{"formula": "La₃LuCo₄Sn₂", "sg": "Amm2", "xc": "GGA-PBEsol", "average DOS within approximately ±0.2 eV of the Fermi level [states/eV per atom]": 0.892, "spin polarization near the Fermi level [%]": -8.89, "maximum spin magnetic moment on a single atom [μB]": 0.525}
{"formula": "perovskite-type Mn₄C", "case": "+2.4% uniaxial strain parallel to [001]", "xc": "r²SCAN", "average DOS within approximately ±0.2 eV of the Fermi level [states/eV per atom]": 0.816, "spin polarization near the Fermi level [%]": -22.69, "maximum spin magnetic moment on a single atom [μB]": 3.951}
{"formula": "Au₂Pd₄Sn₃", "sg": "P1̄", "xc": "r²SCAN", "average DOS within approximately ±0.2 eV of the Fermi level [states/eV per atom]": 0.385}
{"formula": "MnNiSi", "sg": "P6₃/mmc", "case": "under 3 GPa pressure", "xc": "HISS", "average DOS within approximately ±0.2 eV of the Fermi level [states/eV per atom]": 0.229, "spin polarization near the Fermi level [%]": -9.40, "maximum spin magnetic moment on a single atom [μB]": 4.138}
{"formula": "CrRh4NiZn2", "sg": "P4/mmm", "xc": "GGA-PBEsol", "average DOS within approximately ±0.2 eV of the Fermi level [states/eV per atom]": 1.252}
{"formula": "InSn₂", "sg": "I4/mmm", "xc": "r²SCAN", "average DOS within approximately ±0.2 eV of the Fermi level [states/eV per atom]": 0.481, "average electron speed at the Fermi level [10⁵ m/s]": 12.08}
{"formula": "Cu₂Al₃", "sg": "P3̄m1", "case": "+2.4% uniaxial strain parallel to [11̄00]", "xc": "MGGAC", "average DOS within approximately ±0.2 eV of the Fermi level [states/eV per atom]": 0.219}
{"formula": "MgPd₆Ga", "sg": "P4/mmm", "xc": "TASK", "average DOS within approximately ±0.2 eV of the Fermi level [states/eV per atom]": 0.852}
{"formula": "IrNi₅", "sg": "P6̄2m", "case": "biaxially strained by -1.5% in the (0001) plane", "xc": "LDA", "average DOS within approximately ±0.2 eV of the Fermi level [states/eV per atom]": 1.699, "spin polarization near the Fermi level [%]": -33.33, "maximum spin magnetic moment on a single atom [μB]": 0.634, "magnetocrystalline anisotropy K per atom (K > 0 for an easy axis) [meV atom⁻¹]": 0.383, "volumetric magnetocrystalline anisotropy Kmc (positive for easy axis, negative for easy plane) [MJ/m³]": 5.801, "mL (most magnetic element) [μB]": 0.050}
{"formula": "VRu₃", "sg": "P6₃/mmc", "xc": "HSE", "average DOS within approximately ±0.2 eV of the Fermi level [states/eV per atom]": 1.068}
{"formula": "TaMo₂S₃Se₃", "sg": "Cm", "xc": "LDA", "average DOS within approximately ±0.2 eV of the Fermi level [states/eV per atom]": 0.332}
{"formula": "MgHf₂N", "sg": "R3m", "xc": "GGA-PBEsol", "average DOS within approximately ±0.2 eV of the Fermi level [states/eV per atom]": 0.611, "average electron speed at the Fermi level [10⁵ m/s]": 3.519, "relative total energy (R3̄m phase taken as zero) [meV atom⁻¹]": 7.09}
{"formula": "NbIrCo2", "sg": "Amm2", "xc": "GGA-PBEsol", "average DOS within approximately ±0.2 eV of the Fermi level [states/eV per atom]": 0.789}
{"formula": "Ag₄Cu₃Al", "sg": "I4/mmm", "case": "+3.6% uniaxial strain parallel to [001]", "xc": "r²SCAN", "average DOS within approximately ±0.2 eV of the Fermi level [states/eV per atom]": 0.274, "energy relative to the unstrained structure [meV atom⁻¹]": 3.431, "uniaxial tensile stress (negative in compression) [GPa]": 1.980}
{"formula": "Ni4In5", "sg": "I4/mmm", "xc": "HISS", "average DOS within approximately ±0.2 eV of the Fermi level [states/eV per atom]": 0.277}
{"formula": "Nb₆Sn₂As", "sg": "P6̄2m", "xc": "HSEsol", "average DOS within approximately ±0.2 eV of the Fermi level [states/eV per atom]": 0.666}